Simulation summary

| Formula | Symmetry | System | Theory | a_iso(¹⁷O) [MHz] | b(¹⁷O) in A∥ = a + 2b [MHz] | ¹⁷O quadrupole coupling constant [MHz] | Site spin magnetisation (Voronoi-cell integration) [electrons] |
|---|---|---|---|---|---|---|---|
| quartz (SiO2) | P3221, No. 154 | Fe_Si, charge -2, spin 2, about C2 symmetry, nucleus: O with 2 Si at 1.61 to 1.65 Å, 4.35 Å from the atom with the most spin, mean of 2 alike | DD-PBE0 on HSE06 geometries | -0.32 | -0.17 | -4.98 | 0.002 |
| monoclinic HfO2 | - | C_O–V_O, charge -1, spin 1/2, on the O site with 4 Hf at a mean 2.20 Å and the O site with 3 Hf at a mean 2.08 Å, about C1 symmetry, nucleus: O with 4 Hf at 2.10 to 2.26 Å, 2.1 Å from the atom with the most spin | DD-PBE0 on HSE06 geometries | -7.89 | -1.65 | -0.78 | 0.012 |